Simulation summary

Crystal & Space group & Case & Functional & Remark & γ_surf [J/m²] \\
\hline
(100)-oriented tetragonal Nb8Ni surface & I4/mmm & 14.3 Å thick & HSE06 & doubtful: it includes the strain energy of another functional's geometry & 2.69 \\